First-principles data

compound  symmetry  system  method  remark  surface energy [J/m²]
RuMnTc3V3(10-10) surface  R3m, no. 160  -  r2SCAN+rVV10  -  3.47
RuAg2CO2F6(011) surface  P-1, no. 2  -  r²SCAN  -  0.14
LiBe4H24B5(101) surface  I-4, no. 82  -  r²SCAN  perhaps lowered by a distortion  0.24
MnCo2Si(001) surface  Imm2, no. 44  -  r²SCAN  -  2.05
Tl2RuLa5(100) surface  Pbam, no. 55  -  r²SCAN  -  0.69
BeFe4V2Si(001) surface  P4/mmm, no. 123  spin-restricted  PBEsol  -  3.80
TiSc2N3(110) surface  I4/mmm, no. 139  -  r²SCAN  -  1.32
Co7Ti(331) surface  Fm-3m, no. 225  -  r²SCAN  -  2.64